First-principles data

When Si(Al)-Y(Al) in sapphire (aluminium oxide) (charge +1, atom: O with 1 Si at 1.86 Å, 2 Al at 1.86 to 1.93 Å and 1 Y at 2.34 Å, 1.9 Å from the defect) is calculated with HSE06 ΔSCF on r²SCAN geometries (remark: such values missed their lab check), the O 1s core-level shift (CLS) referenced to the ideal bulk crystal is 0.49 eV.
We ran r²SCAN on r²SCAN+rVV10 geometries on a Ta atom (bonded to 5 N, and to O of the surface) of intact adsorbed Ta(NMe2)5 on hydroxylated (-111) surface of monoclinic ZrO2 with 4.5 bridging OH groups per nm² (surface coverage 0.75 nm⁻²) (remark: at best metastable, as a reacted form is lower; a bond of the surface opens) and found that its ground-state QTAIM charge of Ta is 2.67 e, its net Bader charge of the core-ionized tantalum atom, core-hole charge included is 2.38 e and its increase in the adsorbate's Bader electron population with the core hole (an overestimate of the charge transfer) is 0.16.
When N(O)-Zn(Sn) in cassiterite (tin(IV) oxide) (charge +2, C1 symmetry, atom: the defect's N, with 2 O and 1 Zn as neighbours) is calculated with DFT (r2SCAN), the on-site force constant along the stiffest axis (all other atoms fixed) is 34.5 eV/Å², the on-site IFC (intermediate axis, other atoms fixed) is 22.8 eV/Å² and the on-site force constant along the softest direction (all other atoms fixed) is 6.05 eV/Å².
When interstitial H (charge -1; 4.7 Å into the amorphous SiO2 from the interface; nearest its centre are H at 0.0 Å, Si at 1.5 Å and O at 2.2 Å) in a stack of m-HfO2(001) on a-SiO2 is calculated with PBEsol on HSE06 geometries (remark: atoms' shifts narrowly missed their lab check; one small model of the interface), the initial-state Si 2p BE with the defect minus that without it, for one atom 1.5 Å from the defect center is -1.87 eV, the initial-state O 1s BE with the defect minus that without it, for one atom 2.2 Å from the defect center is -2.35 eV, the initial-state O 1s BE with the defect minus that without it, for one atom 2.3 Å from the defect center is -2.31 eV, the initial-state O 1s BE with the defect minus that without it, for one atom 2.6 Å from the defect center is -0.56 eV, the initial-state O 1s BE with the defect minus that without it, for one atom 2.7 Å from the defect center is -0.52 eV and the initial-state ΔBE(O 1s) due to the defect (single atom, lower ΔBE of 2 site types 2.8 Å from defect center) is -1.67 eV.
We ran DFT-PBEsol on the band of the N-H stretch of hydrogen-bonded NH2 bonded to Hf and Si (one mode per cell) at the reacting site before the step N-HfCl3* + N2H4 → N-HfCl2(NHNH2)* + HCl (earlier: HfCl4 binds at N-H and loses Cl as HCl) on β-Si3N4(0001) functionalized with NH2 at 6.0/nm² and NH at 6.0/nm² (A_cell = 1.5 nm²) (remark: not checked against measurements) and found that its surface-normal component of the infrared intensity per cell is 44 km/mol.
When a Ga atom (bonded to 4 O; to 5 O without the defect; 2.10 Å from the defect) at an O vacancy (charge +2; the missing O was bonded to 2 In and 2 Ga; nearest metals Ga at 2.1 Å, In at 2.3 Å, Ga at 2.4 Å, In at 2.7 Å and Ga at 3.3 Å) in amorphous In-Ga-Zn-O (In:Ga:Zn = 2:3:1) is calculated with LAK on r²SCAN geometries (remark: such values missed their lab check; a learned potential made the glass; the sign means little, as η is near 1), the ⁷¹Ga quadrupolar coupling constant C_Q is 17.3 MHz.
When a single quintuple layer of Al2S2Se in the α-In2Se3 type with S-Al-S-Al-Se atomic sheets from the bottom (polar starting point (bottom metal in tetrahedra, top metal in octahedra), relaxed) is calculated with DFT (LDA) (remark: not checked against measurements), the lattice constant is 3.592 Å, the distance between the top and bottom atomic planes is 5.89 Å, the middle-anion height above the mean metal plane is 0.353 Å, the out-of-plane polarization P_2D (positive upward) is -17.77 pC/m and the electrostatic potential difference (top vacuum minus bottom vacuum) is -2.007 V.
We ran DFT (r2SCAN) on an O atom (bonded to 2 In and 1 Zn; 2.88 Å from the defect) at an O vacancy holding two H (charge 0; as two H on metals; the missing O was bonded to 4 In; nearest metals In at 2.1 Å, In at 2.2 Å, In at 2.3 Å, In at 2.4 Å and Ga at 3.2 Å) in amorphous In-Ga-Zn-O (In:Ga:Zn = 4:1:1) (remark: not checked against measurements; a learned potential made the glass; with the core hole its sign may differ) and found that its O 1s binding energy shift without final-state effects, relative to the O average in the defect-free film is -0.23 eV and its ΔEB(O 1s, initial state) with respect to the same site in the defect-free cell is 0.09 eV.
When Os on Ti's site in tetragonal SrTiO3 in I4/mcm (charge +1, spin 3/2, about C1 symmetry, nucleus: O with 1 Os at 1.95 Å, 1 Ti at 1.98 Å and 2 Sr at 2.70 Å, 1.95 Å from the atom with the most spin, mean of 2 alike) is calculated with hybrid DFT (HSE06) (remark: some of the distortion may be the host's own), the principal component of A(¹⁷O) with the smallest absolute value is -4.98 MHz, the intermediate-magnitude principal value of the ¹⁷O hyperfine tensor is -5.09 MHz, the ¹⁷O principal hyperfine coupling constant (largest in magnitude) is 5.12 MHz and the core correction A1c to the ¹⁷O Fermi-contact hyperfine coupling is 4.71 MHz.
When Mn substituting for Si at the (131) twin boundary in C54 TiSi2 (substituting for Si 1.4 Å from the boundary plane, one solute atom per 0.73 nm², with a the shortest axis and c the longest) is calculated with DFT (r2SCAN) (remark: not checked against measurements), the solute segregation energy, referenced to a substitutional site in bulk TiSi2 (negative values favour segregation) is -0.51 eV.
When Ge-Ge bond cleavage by F⁻ in the germanium cluster model GeH2(GeH3)-GeH3 in water (microsolvated by 6 additional H2O, c(etchant) = 1 mol/L, direct path without an adduct) is calculated with PBE0-D3(BJ)/SMD//B3LYP-D4 (remark: this method missed its lab check; no saddle was found, so a constrained structure stands in for it), the G(TS2) − ΣG(isolated reactants) for the Ge–O bond-forming step at 25 °C is 143.4 kJ mol⁻¹.
When Ru on Ge's site in diamond-cubic Ge in Fd-3m (at the measured lattice, charge -1, spin 1/2, about C3v symmetry) is calculated with r²SCAN on HSE06 geometries (remark: sensitive to the k-mesh), the N↑ − N↓ summed over all Ge atoms is 0.65 electrons and the N↑ − N↓ summed over all Ru atoms is 0.35 electrons.
When those unreacted Si-H bonds that were held in place (4 per cell) around the step SiH4(g) → SiH3* + H* (at two bonded surface atoms (bare Si and bare C)) on (11-20)-oriented 4H-SiC with hydrogen surface termination outside the reaction site (A_cell = 1.1 nm²) is calculated with finite-field PBEsol (remark: not checked against measurements; the product may have lower forms; each bond is taken as a local mode), the total IR int. of their str. modes (after step, out-of-plane E-field) is 72 km/mol.
When an O atom (bonded to 4 Zn; 3.56 Å from the defect) at interstitial H (charge -1; as a hydroxyl; nearest metals Zn at 2.2 Å, Zn at 2.4 Å, Zn at 2.5 Å, Zn at 2.5 Å and Zn at 2.6 Å) in a-In-Zn-O (cation ratio In:Zn = 1:3) is calculated with DFT (r2SCAN) (remark: not checked against measurements; a learned potential made the glass; it may ionize in a larger cell; metals trap two of the electrons, and in HSE06 such forms are almost never as stable as charge +1; without the cell's charged background, about 0.2 eV higher per unit of positive charge; with the core hole its sign may differ), the O 1s binding energy shift without final-state effects, relative to the O average in the defect-free film is -1.07 eV and the ΔEB(O 1s, initial state) with respect to the same site in the defect-free cell is -0.48 eV.
We ran harmonic transition-state theory on optB88-vdW//rev-vdW-DF2 on the reaction AlH3(N(CH3)3)* → AlH2(N(CH3)3)* + H* on Al-terminated θ-CuAl2(001) precovered with 1.1 hfac per nm² (1.83 nm² cell, hfac: hexafluoroacetylacetonate) (remark: the same calculation in rev-vdW-DF2 missed its lab check on clean surfaces' barriers; may be too fast, as any rise to the separated fragments isn't counted) and found that its log10 of the forward rate constant in s⁻¹ at 200 °C is 9.1, its log10 of the forward rate constant in s⁻¹ at 300 °C is 9.8, its log10 of the forward rate constant in s⁻¹ at 400 °C is 10.4 and its log10 of the reactive sticking coefficient at 300 °C, neglecting site blocking by the layer is 0.0.
We ran RPBE//rev-vdW-DF2 on SiHCl3(ads) on (Co,Si)-terminated CoSi(100) with CH2CHCH2(ads) already present at 3.4 nm⁻² (lateral cell area: 1.17 nm²) (remark: the same calculation in rev-vdW-DF2 missed its lab check on clean surfaces; the layer rearranges into a higher form than its reference, and a lower one may exist; a pose with a barely broken bond is lower; an adsorbed state may be short-lived; it may split as it lands) and found that its E_ads − E_ads(clean surface), positive if weaker is 1.08 eV.
When gaseous MgCl(OSiMe3) (name: chloro(trimethylsiloxo)magnesium) is calculated with binary-encounter-Bethe (BEB) theory on G0W0 levels//ωB97X-D3(BJ) (remark: this method missed its lab check), the maximum total ionisation cross section by electron impact is 20.7 Å².
When Be(C)-O(C) in cubic carbon in Fd-3m, no. 227 (charge -2, atom: C with 3 C at 1.50 to 1.51 Å and 1 Be at 1.65 Å, 1.6 Å from the defect) is calculated with HSE06 ΔSCF on r²SCAN geometries (remark: such values missed their lab check; one k-point can split like atoms by about 0.3 eV), the C 1s core-level shift (CLS) referenced to the ideal bulk crystal is -4.07 eV.
When the reaction Ni(acac)* → Ni(CH3C(O)CHC(CH2)O)* + H* on Si-terminated NiSi2(111) (acac: acetylacetonate) is calculated with rev-vdW-DF2 (remark: this method missed its lab check; the barrier may be too low, as DFT didn't follow the whole path), the forward activation barrier from the adsorbed reactant is 0.73 eV.
When the intermediate in the aqueous cleavage of the Si-C bond of Si(OH)3-CH2F (a cluster model of a low-k film, as made or after a plasma) by water (3 further explicit waters, in pure water, associative path; at this point: adduct) is calculated with ωB97M-V/SMD//B3LYP-D4, the Wiberg bond order (WBO) of the silicon–carbon bond to the leaving group is 0.72, the IAO charge on the central Si atom is 1.77 e and the partial charge on the leaving carbon from intrinsic atomic orbital analysis is -0.38 e.
We ran r²SCAN+rVV10//rev-vdW-DF2 on the reaction TiI4(g) + 7/3 SiH3CH3(g) → TiSi(s) + 4/3 SiI3CH3(g) + 3 H2(g) + CH4(g) (remark: this method missed its lab check, putting depositions too far uphill) and found that its electronic contribution to the reaction energy is -0.38 eV, its reaction free energy ΔG(T = 200 °C, pi = 1 bar for each gas) is -1.23 eV, its reaction free energy ΔG(T = 300 °C, pi = 1 bar for each gas) is -1.39 eV and its reaction free energy ΔG(T = 400 °C, pi = 1 bar for each gas) is -1.56 eV.
We ran ωB97M-V/SMD//B3LYP-D4 on the second saddle point on the aqueous H2O2 oxidation pathway of the Si-Ge bond of Si(GeH3)(OH)2-GeH3, a cluster model of SiGe (2 further explicit waters, etchant at 1 mol/L, multistep oxidation; at this point: Ge-O forms, Si-Ge breaks, O-O breaks and H transfer) and found that its Wiberg bond order (WBO) of the silicon–germanium bond to the leaving group is 0.67, its IAO charge on the central Si atom is 1.26 e and its partial charge on the leaving germanium from intrinsic atomic orbital analysis is 0.12 e.
When the homogeneous gas reaction in which Rh(CH2CHCH2)(CO)2 and Ga(CH3)3 swap ligands to yield Rh(CH3)(CO)2 and Ga(CH2CHCH2)(CH3)2 is calculated with collision-limit rate theory on PW6B95-D3(BJ)//ωB97X-D3(BJ) (remark: not checked against measurements; no saddle was found, and the real rate may be far lower), the log10 of an upper bound on the high-pressure-limit rate coefficient in cm³ molecule⁻¹ s⁻¹ at 100 °C is -30.3, the log10 of an upper bound on the high-pressure-limit rate coefficient in cm³ molecule⁻¹ s⁻¹ at 200 °C is -25.5, the log10 of an upper bound on the high-pressure-limit rate coefficient in cm³ molecule⁻¹ s⁻¹ at 300 °C is -22.4 and the log10 of an upper bound on the high-pressure-limit rate coefficient in cm³ molecule⁻¹ s⁻¹ at 400 °C is -20.2.
When AlSb in F-43m (in tension along [110], other stresses relaxed) is calculated with DFT (r2SCAN), the transverse strain along [001] at 1% tensile strain is -0.5 %, the transverse strain along [001] at 2.5% tensile strain is -1.1 %, the transverse strain along [001] at 5% tensile strain is -2.4 %, the transverse strain along [001] at 7.5% tensile strain is -3.6 %, the transverse strain along [001] at 10% tensile strain is -4.9 % and the transverse strain along [001] at 12.5% tensile strain is -6.3 %.
We ran DD-RSH-CAM on B(i) in cubic ordered Ga0.25Al0.75P in P-43m, no. 215 (atomically ordered alloy) (remark: a lower state may be missing; a charge may not be stable; this method missed its lab check) and found that its (+1/0) defect level above the top of the valence band is 1.84 eV, its (+1/0) defect level below the bottom of the conduction band is 0.62 eV, its (0/-1) defect level above the top of the valence band is 1.93 eV and its (0/-1) defect level below the bottom of the conduction band is 0.53 eV.
When a Si dangling bond (backed by two N and one O) with added O near the interface of Si4O5N2 on Si(001) (a-Si4O5N2 side of interface 1, d = 4.1 Å) is calculated with DFT (r2SCAN) (remark: one site in one model; shallow levels aren't counted; a lower structure may be missing; the passivant also bonds to other atoms; its rebonding leaves an atom further out short of a bond), the most stable defect charge state with the Fermi energy at the top of the silicon valence band is 0.00 e and the equilibrium defect charge for the Fermi level at EC of Si is -1 e.
We ran hybrid DFT (HSE06) on Be(Ga)-Fe(Ga) in α-gallium mononitride (minimum-energy configuration at every charge state) (remark: its two charges lie on unlike sites or axes; not checked against measurements) and found that its (0/-1) charge transition level above the VBM at -1.5% hydrostatic volume change is 0.622 eV, its (0/-1) charge transition level above the VBM at +1.5% hydrostatic volume change is 0.694 eV, its ε(0/-1) − E_VBM at -2% biaxial (001) strain is 0.489 eV, its ε(0/-1) − E_VBM at +2% biaxial (001) strain is 0.721 eV, its thermodynamic transition level (0/-1) relative to the valence band maximum, uniaxial stress along [100] giving -1% strain, energetically preferred orientation is 0.604 eV and its thermodynamic transition level (0/-1) relative to the valence band maximum, uniaxial stress along [100] giving +1% strain, energetically preferred orientation is 0.664 eV.
When the reaction Cu(CH3)* → Cu vacancy + Cu(CH3)(g) at a top Cu atom (originally bonded to 3 Cl) on CuCl (110) surface (A = 1.60 nm² per surface cell) is calculated with r²SCAN+rVV10 (remark: not checked against measurements; the whole slab distorted, so it may not be the real surface), the desorption energy (E_des) of the etch product is 2.62 eV.
We ran DFT (r2SCAN) on an In atom (bonded to 4 O; to 5 O without the defect; 2.67 Å from the defect) at an O vacancy holding one H (charge -1; as H on metal; the missing O was bonded to 3 In and 1 Zn; nearest metals In at 2.0 Å, In at 2.0 Å, Zn at 2.3 Å, In at 2.7 Å and Zn at 3.2 Å) in amorphous In-Ga-Zn oxide (In:Ga:Zn = 4:2:3) (remark: not checked against measurements; a learned potential made the glass; it may ionize in a larger cell; metals trap two of the electrons, and in HSE06 such forms are almost never as stable as charge +1; without the cell's charged background, about 0.2 eV higher per unit of positive charge; with the core hole its sign may differ) and found that its In 1s binding energy shift without final-state effects, relative to the In average in the defect-free film is 0.29 eV and its ΔEB(In 1s, initial state) with respect to the same site in the defect-free cell is 0.09 eV.
We ran rev-vdW-DF2//r²SCAN+rVV10 on the reaction Zr(C2H5)4* → Zr vacancy + Zr(C2H5)4(g) at a top Zr atom (originally bonded to 6 F; already out on the surface, 6.4 Å from its lattice site) on fluorinated monoclinic ZrO2(-111), with 18.0 F per nm² (in a rebuilt form of the surface, 1.33 nm² cell) (remark: not checked against measurements; includes a rearrangement of the surface; the surface has many rebuilt forms, and lower ones may exist; the surface is metastable, as it has a lower form) and found that its desorption energy (E_des) of the etch product is 1.69 eV.
We ran LC-ωPBE-D3(BJ)/SMD//B3LYP-D4 on the aqueous cleavage of the Si-As bond of SiF3-AsH2 (a cluster model of arsenic-doped silicon) by F⁻ (3 further explicit waters, etchant at 1 mol/L, associative path) (remark: this method missed its lab check) and found that its activation free energy at 25 °C (largest rise from the reactants or any earlier minimum) is 55.5 kJ mol⁻¹ and its log10 k (Eyring, per bond, k in s⁻¹, 25 °C, 1 M etchant) is 3.1.
When an O atom (bonded to 2 Zn at 1.94 to 2.06 Å, 1 Ga at 1.97 Å and 1 In at 2.14 Å; 2.8 Å from the defect's centre; 3.4 Å into the amorphous InGaZnO4 from the interface) at an O vacancy with added N (charge -1; 0.9 Å into the amorphous InGaZnO4 from the interface) in a stack of SiO2 on InGaZnO4 (both amorphous) is calculated with PBEsol ΔSCF on HSE06 geometries (remark: atoms' shifts narrowly missed their lab check; one small model of the interface), the ΔBE(O 1s) vs. the interior mean of defect-free amorphous InGaZnO4 is -0.47 eV, the initial-state term of the O 1s XPS chemical shift, measured from the mean peak position within the amorphous InGaZnO4 layer of the model without the defect is -0.47 eV and the screening contribution to the O 1s binding-energy shift with respect to the average inside the a-InGaZnO4 without the defect is 0.00 eV.